DFT results

compound & symmetry & case & functional & remark & result & observed \\
\hline
ZrO2 & P42/nmc & P substituting for O, 1 in 16 & GGA-PBEsol & - & unit-cell parameter c 5.234 angstrom; mean dopant–neighbour distance over the 2 closest atoms 2.419 angstrom; ΔV$_{atom}$/V$_{atom}$ 6.969 % & - \\
W$_{3}$MoTe$_{7}$Se & Pm & - & PBE+D3(BJ) & doubtful & unit-cell parameter c 13.42 angstrom; lattice parameter β (conventional cell) 92.10 degrees & - \\
Li6CuAl & P-6m2 & Ag substituting for Li (site 1 of 2), 16.7% Ag & r²SCAN & - & unit-cell parameter c 4.546 angstrom; mean dopant–neighbour distance over the 12 closest atoms 2.791 angstrom & - \\
alpha-cristobalite SiO2 & P41212 & - & DFT-LDA & doubtful & unit-cell parameter c 6.876 angstrom & a = 4.971, c = 6.928 Å (α-cristobalite) \\
In$_{2}$Ga$_{2}$As$_{3}$Sb & R3m & Fe$_{Ga}$ (site 2 of 2), 1 in 8 & GGA-PBEsol & doubtful & unit-cell parameter c 41.90 angstrom & - \\
O1-NiO2 & P-3m1 & - & rev-vdW-DF2 & doubtful & unit-cell parameter c 4.307 angstrom & - \\
NbSi$_{7}$C$_{8}$ & P3m1 & Ga$_{Si}$ (site 6 of 7), 14.3% Ga & DFT-LDA & doubtful & unit-cell parameter c 20.82 angstrom; mean dopant–neighbour distance over the 4 closest atoms 1.988 angstrom; ΔV$_{atom}$/V$_{atom}$ 2.896 % & - \\
carbon & R$\bar{3}$m & - & rVV10 & doubtful: the cell's symmetry or starting geometry may have kept it from a lower structure & unit-cell parameter c 20.82 angstrom; density 2.176 g cm⁻³; mean interlayer distance 3.470 angstrom & C (phase not stated): density = 2250 kg/m³ (293 K, not diamond) \\
sulfur & P3$_{1}$21 & - & PBE+D3(BJ) & - & unit-cell parameter c 4.433 angstrom; density 2.282 g cm⁻³; mean distance to the closest neighbouring atom 2.087 angstrom; mean bond length at the S site for 2-fold coordination 2.087 angstrom & S (S8 molecular solid, Fddd): density = 2.07 g/cm³ (298 K) \\
hcp cesium & - & Ba$_{Cs}$, 1 in 36 & GGA-PBE & doubtful & unit-cell parameter c 8.738 angstrom & - \\
ω-hafnium & - & - & GGA-PBEsol & - & unit-cell parameter c 3.063 angstrom; density 13.91 g cm⁻³; mean bond length at the Hf site for 11-fold coordination 3.122 angstrom & Hf (hcp (A3 type), P63/mmc): density = 13.3 g/cm³ (293 K, X-ray density) \\
Ba$_{2}$MnFeO$_{6}$ & P4/mmm & F$_{O}$ (next to 2 Mn), 16.7% F & GGA-PBEsol & - & unit-cell parameter c 7.820 angstrom; mean dopant–neighbour distance over the 2 closest atoms 2.016 angstrom; ΔV$_{atom}$/V$_{atom}$ 3.986 % & - \\